free-standing (101) slab of tetragonal (P42/nmc) ZrO2 with 6 cation layers, indices referred to a 3.6 × 3.6 × 5.2 Å cell, clean surfaces, 2 Y substituting for Zr and 1 O vacancy per 45 Å² surface cell, dopants in the top cation layer by r2SCAN+rVV10 (remark: not checked against measurements) => mean Y ECoN 6.2, avg. bond length (Y) 2.300 angstrom, average q_Bader(Y) 2.25 e, distance between the two closest Y atoms 3.63 angstrom, minimum distance between Y and the oxygen vacancy 2.21 angstrom, average change in bond vectors far from the dopants 0.03 angstrom
methylated a-SiO2 representing SiOCH, with surface densities of 2.8 nm⁻² for Si-CH3 and 1.4 nm⁻² for OH, reaction O-H* + SiPh(OMe)3 → O-SiPh(OMe)2* + MeOH (SiPh(OMe)3 = trimethoxy(phenyl)silane), surface cell area 1.45 nm² by HSE06-D3(BJ)//r2SCAN+rVV10 (remark: r2SCAN+rVV10 missed its lab check on barriers; one patch of a glass that a learned potential made; the slab may have a lower form) => E_TS − E_IS, with the adsorbed state as initial state (IS) 1.46 eV, apparent activation energy relative to the separated reactants 0.17 eV
Ca/Hf co-substituted wurtzite GaN with cation-site fractions of 25% Ca and 25% Hf, fully relaxed, single Ga24Ca12Hf12N48 SQS by r2SCAN+rVV10 (remark: not checked against measurements) => c-axis longitudinal speed of sound under open-circuit conditions 5.50 km/s
gaseous CoCl2(NHMe2), name: dichloro(dimethylamine)cobalt by binary-encounter-Bethe (BEB) theory on Hartree-Fock orbitals with an ωB97M-V threshold (remark: not checked against measurements; Hartree-Fock's electronic state may differ from DFT's) => σ_ion (total, electron impact, 70 eV) 16.5 Å², σ_ion (total, electron impact, 100 eV) 16.3 Å², σ_ion (total, electron impact, 200 eV) 13.3 Å², σ_ion (total, electron impact, 500 eV) 8.03 Å², σ_ion (total, electron impact, 1000 eV) 4.95 Å²
amorphous Si3N4 with 4.3 NH2 and 4.3 NH per nm², surface N atom (bonded to 2 H and Si, and to Hf of the adsorbate; level with the adsorbate-free surface's top heavy atom) beside intact adsorbed HfI4, coverage 0.86 per nm² by r2SCAN on r2SCAN+rVV10 geometries (remark: one small patch, and a learned potential made the glass; the surface is metastable, as it has a lower form; at best metastable, as a reacted form is lower) => ground-state QTAIM charge of N -1.64 e, Bader charge on core-ionised N, counting the hole's positive charge -1.47 e
amorphous In-Ga-Zn-O (In:Ga:Zn = 1:3:2), Ga atom (bonded to 4 O and 1 H; to 4 O without the defect; 1.83 Å from the defect) at an O vacancy holding one H (charge +1; as H on metal; the missing O was bonded to 1 In, 1 Ga and 2 Zn; nearest metals Ga at 1.8 Å, Zn at 1.9 Å, In at 2.4 Å, Zn at 2.6 Å and Ga at 3.6 Å) by r2SCAN (remark: not checked against measurements; a learned potential made the glass; without the cell's charged background, about 0.2 eV higher per unit of positive charge; with the core hole its sign may differ) => initial-state contribution to the Ga 1s binding energy shift from the average over Ga atoms in the defect-free film 0.01 eV, Ga 1s BE shift (initial state only, same atom, defective minus pristine) -0.01 eV
gas-phase dissociative electron attachment e⁻ + HNMe2 → NHMe⁻ + CH3, parent molecule: dimethylamine by CCSD(T)//ωB97X-D3(BJ) (remark: not checked against measurements) => thermochemical onset at 0 K 2.97 eV
B1 magnesium oxide, defect pair of B substituting for Mg and B substituting for Mg, charge 0, C2 symmetry, local vibrational mode: the 2nd highest of 6, shared by the defect's B and B by r2SCAN (remark: its lab check passed, but had no case like this; the structure may be metastable in r2SCAN) => vibrational frequency in the harmonic approximation 899 cm-1, harmonic vibrational wavenumber after ¹¹B → ¹⁰B substitution at both B sites of the defect 930 cm-1
zinc-blende silicon carbide, Fe substituting for Si, most stable geometry for each charge state by HSE06 (remark: not checked against measurements) => defect level E(0/-1) − E_v, hydrostatic strain with ΔV/V₀ = -1.5% 1.019 eV, defect level E(0/-1) − E_v, hydrostatic strain with ΔV/V₀ = +1.5% 0.958 eV, E_v-referenced 0/-1 charge-state transition energy at -2% biaxial strain in the (001) plane, most favourable orientation 1.055 eV, E_v-referenced 0/-1 charge-state transition energy at +2% biaxial strain in the (001) plane, most favourable orientation 0.927 eV, defect level E(0/-1) − E_v in the most stable orientation, uniaxially stressed along [110] to +1% strain 0.966 eV
diamond cubic Si (Fd-3m), B on Si's site next to a vacancy of Si, charge -1, spin 1, about C3v symmetry, nucleus: B with 3 Si at 2.04 Å, part of the defect, 4.16 Å from the atom with the most spin by HSE06 (remark: in a test radical the isotropic part was over 25% off the all-electron value) => A(¹¹B) principal value (smallest in magnitude) -0.41 MHz, principal ¹¹B hyperfine coupling constant with the second-largest absolute value -0.41 MHz, largest-magnitude principal value of the ¹¹B hyperfine tensor -1.33 MHz, core-polarization contribution to the ¹¹B isotropic hyperfine coupling constant -0.03 MHz
a-SiCN:H (39 at.% H, Si36N22C28H54), reaction Si-CH3 + NH3 → Si-NH2 + CH4 of one molecule with one Si-CH3 bond, one representative site, d(Si–C) = 1.87 Å, attacked Si bound to 2 N + 2 C, leaving C to 3 H + 1 Si, ∠Si–C–X = 107°, 111°, 115° by transition-state theory on r2SCAN+rVV10 (remark: not checked against measurements; the glass is a bond-switching model; other bonds change too; includes the molecule's move from another atom, where it may react more easily; no tunnelling or back reaction) => pre-exponential factor including the ZPE term at 25 °C (log10 of the value in s⁻¹) 16.5, log10 of the rate constant in s⁻¹ from the pre-reaction complex at 400 °C 4.7, pre-exponential factor including the ZPE term at 400 °C (log10 of the value in s⁻¹) 15.0, log10 of the rate constant in s⁻¹ from the pre-reaction complex at 900 °C 8.7, pre-exponential factor including the ZPE term at 900 °C (log10 of the value in s⁻¹) 14.6
elementary step CHC(CF2)O* + * → CHC(CF)O* + F* on Cu(111) by harmonic transition-state theory on optB88-vdW//rev-vdW-DF2 (remark: the same calculation in rev-vdW-DF2 missed its lab check on barriers) => log10 k_fwd (s⁻¹) at 200 °C 8.0, log10 k_fwd (s⁻¹) at 300 °C 8.9, log10 k_fwd (s⁻¹) at 400 °C 9.5, base-10 logarithm of the per-site reverse rate constant in s⁻¹ at 300 °C and unit coverages 7.7
amorphous La2Si2O7, reaction Si-O + H2O → Si-OH + H-O of one molecule with one Si-O bond, at one 1.59 Å bond picked for a low transition state, with the attacked Si bonded to 4 O, and the leaving O to 1 Si and 2 La at angles of 105° and 141° to the bond by rev-vdW-DF2 on r2SCAN+rVV10 geometries (remark: the same calculation in r2SCAN+rVV10 missed its lab check on reaction energies; a learned potential made the glass; other bonds change too; the search is unsure in glasses with a metal; the attacked bond doesn't fully break) => reaction energy relative to the gas-phase molecule and the pristine glass (negative = exothermic) -0.28 eV
the reaction Al(CH3CH(CH2)CH3)2I* → Al(CH3CH(CH2)CH3)I* + CH3CH(CH2)CH3* on Al-terminated Al3Ti(110) by harmonic transition-state theory on rev-vdW-DF2 (remark: this method missed its lab check on barriers; no saddle, as the path falls straight to the products) => log10 k_fwd (s⁻¹) at 200 °C 13.0, log10 k_fwd (s⁻¹) at 300 °C 13.1, log10 k_fwd (s⁻¹) at 400 °C 13.1, base-10 logarithm of the per-site reverse rate constant in s⁻¹ at 300 °C and unit coverages 9.5, log10 of the probability of reaction per surface impingement from the gas at 300 °C 0.0
Pca2₁ HfO2 with 6.25% Ce on the cation sites, polar-phase (001) in-plane lattice, ε_∥ = +2%, this phase in its lowest-energy epitaxial orientation, single quasirandom Hf30Ce2O64 supercell by PBEsol (remark: not checked against measurements) => energy relative to the polar orthorhombic Pca2_1 film -11.8 meV per formula unit
non-crystalline Al2O3 with 7.2 surface OH groups per square nanometer, bis(cyclopentadienyl)dihydridomolybdenum adsorbed on a full inhibitor layer of (dimethylamino)trimethylsilane (bound by SiMe3(NMe2) + H* → SiC3H9* + C2H7N; 2.7 per nm²), less one molecule per cell,, surface cell area 1.11 nm² by transition-state theory on rev-vdW-DF2//r2SCAN+rVV10 (remark: not checked against measurements; one patch of a glass that a learned potential made; the slab has a lower form; with estimated vibrations) => Arrhenius parameter E_a of molecular desorption at 250 °C 0.66 eV, log10 of the rate constant for non-dissociative desorption in s⁻¹ at 150 °C 9.1, log10 of the rate constant for non-dissociative desorption in s⁻¹ at 250 °C 10.7, log10 of the rate constant for non-dissociative desorption in s⁻¹ at 350 °C 11.7
gas-phase dissociation GaMe2(SMe) → GaMe(SMe) + CH3 by ωB97M-V//ωB97X-D3(BJ) (remark: not checked against measurements) => D_0 3.19 eV
C substituting for Si at the coincidence interface of B20 CoSi(001) with Ti-terminated TiN(111), substituting for Si 0.6 Å from the interface plane, one solute atom per 1.15 nm², matched at 6:15 surface cells, rotated by 0°, TiN strained by 1.5% and -2.4% by r2SCAN (remark: not checked against measurements; an idealized interface, with no sites tried inside the TiN; may not be fully relaxed; the host has moments that may be an artifact; the interface was relaxed in a higher electronic state; the solute relaxes over 1 Å off that site) => segregation energy relative to a substitutional site in bulk CoSi (negative = favorable segregation) -2.25 eV
amorphous In-Ga-Zn-O (In:Ga:Zn = 4:1:1), O atom (neighbours Ga at 1.96 Å (which has 4 O), In at 2.11 Å (5 O), In at 2.16 Å (5 O), In at 2.65 Å (6 O); 1.96 Å from the defect) at an O vacancy (charge +2; the missing O was bonded to 3 In and 1 Ga; nearest metals In at 2.2 Å, In at 2.3 Å, In at 2.4 Å, Ga at 2.4 Å and In at 3.1 Å), 1 eV line broadening, absolute energy scale set by the measured peak of ZnO by r2SCAN with a full core hole (remark: not checked against measurements; a learned potential made the glass) => O K-edge XAS peak cross-section (1st of 3 peaks) 1.26 Mb, O K-edge absorption cross section at the 2nd of 3 peaks 0.56 Mb, O K-edge XANES intensity at the top of peak 3 of 3 (as a cross section) 0.47 Mb
adsorbate-free CoSi2(111) cut to expose an intact Si-Co-Si sandwich layer, surface Si atom (bonded to 3 Co and Si, and to N of the adsorbate; 0.3 Å above the adsorbate-free surface's top heavy atom; one of 2 alike) beside reacted Ta(NMe2)5 (split into C8H24N4Ta (on Co and Si) and C2H6N (on Si)), surface coverage 0.91 nm⁻² by r2SCAN on r2SCAN+rVV10 geometries (remark: other products may be lower) => ground-state QTAIM charge of Si 0.95 e, Bader charge on core-ionised Si, counting the hole's positive charge 0.11 e, difference between the highest and lowest initial-state Si 2p3/2 shifts of like atoms 0.16 eV
Nb2PdS6 (C2/m), r2SCAN structure, axes b < c < a by r2SCAN (remark: without dispersion, so weakly bound layers or chains may lie too far apart; it has a gap, or nearly one, in some functional, so may be no metal) => Fermi velocity averaged over the Fermi surface 3.77 ×10⁵ m/s
aqueous conversion of [Ti(C8H5O4)(OH)3(H2O)2] (distorted octahedral, singlet, ligand bound by 1 carboxyl O, protonated at carboxyl O) to [Ti(C8H5O4)(OH)3(H2O)] (octahedral, singlet, ligand bound by 2 carboxyl O, protonated at carboxyl O), balanced by liquid water; ligand, in any protonation state: phthalate by LC-ωPBE-D3(BJ)/SMD//B3LYP-D4 with no outer waters (remark: not checked against measurements) => change in standard Gibbs free energy at 25 °C -9.4 kJ/mol
rearranged form of bare monoclinic HfO2(001), after adsorbing 2.8 HBr per nm², removal of one surface atom as H2O(g), 1.05 nm² cell by HSE06//r2SCAN+rVV10 (remark: not checked against measurements; an upper bound) => minimum removal energy over the sites sampled, any ligands coming from the surface 1.59 eV
reaction Ru(cymene)(chd)* → Ru(cyclo[C(C(CH3)2)CHCHC(CH3)CHCH])(chd)* + H* on Ru(0001) precovered with 5.0 H per nm², 1.59 nm² cell, chd: 1,3-cyclohexadiene, cymene: p-cymene by rev-vdW-DF2 (remark: this method missed its lab check on clean surfaces' barriers; the search may have missed a lower arrangement of the layer; any barrier to entering the layer is left out) => E_TS − E(gas-phase reactant) -1.43 eV